- FeB (iron monoboride) [P6̄m2], biaxially strained by +1.5% in the (112̄0) plane: PBEsol+DMFT calculated VBM–CBM gap 0.00 eV; vs measured: unstrained FeB (Pnma): band gap 0 eV (a metal, no gap)
- Ca₂NiPt₃ [R3̄m]: r2SCAN+SOC calculated VBM–CBM gap 0.00 eV
- Na2AlGaSe4 [I-4]: r2SCAN-L calculated VBM–CBM gap 2.62 eV
- CuCd₂GaSe₄ [I4̄2m], constrained to the CuHg₂GaSe₄ lattice: HISS+SOC calculated VBM–CBM gap 1.77 eV
- Mo3W5 [C2]: DFT-r2SCAN calculated VBM–CBM gap 0.00 eV
- ZrHfN2 [R-3m]: DFT-PBEsol calculated VBM–CBM gap 0.00 eV
- Cs3TeH [Pm-3m]: DFT-HSE06 calculated VBM–CBM gap 3.06 eV
- Cu2HgBrCl2I [P1]: DFT-r2SCAN calculated VBM–CBM gap 0.48 eV
- Sc4Si3 [I-43d]: DFT-r2SCAN calculated VBM–CBM gap 0.00 eV
- H₅NI₂ [Imm2]: HSE06+D3 calculated VBM–CBM gap 4.64 eV
- K₂SBr₆ [Fm3̄m]: DFT-HSE06 calculated VBM–CBM gap 2.23 eV
- Rb2In2SiGe3O12 [P1], on the lattice of K2In2SiGe3O12: DFT-PBEsol calculated VBM–CBM gap 2.82 eV
- Rb₂RuClBr₅ [I4mm]: optB88-vdW calculated VBM–CBM gap 0.00 eV
- Pb₃MgSe₂Te₂ [R3m]: optB88-vdW calculated VBM–CBM gap 0.60 eV
- NbAl₅ [R3̄c]: DFT-HSE06 calculated VBM–CBM gap 0.00 eV
- Ta₄GaSi [I422]: DFT-PBEsol calculated VBM–CBM gap 0.00 eV